Calculated properties

hexagonal rubidium potassium sodium phosphide (RbKNaP) (P6₃mc) was studied in DFT-LDA, where its cell volume per atom equals 29 Å³ per atom.
trigonal intermetallic PdCo₃Au₃In₅ (P3m1) was studied in DFT-LDA, where its net magnetization equals 0.2 μB per atom.
Within AM05, monoclinic C₃H₉Br₂IO (C2/c) (remark: doubtful: the k-points may have missed a band edge, or a crossing of bands) is found to have a calculated minimum direct energy gap of 2.404 eV.
orthorhombic intermetallic Nb₃Mo₁₃ (Amm2) (at 20 gigapascals) was studied in HISS, where its density of electronic states g(E) within roughly 0.4 eV on either side of the Fermi level equals 0.392 states/eV per atom.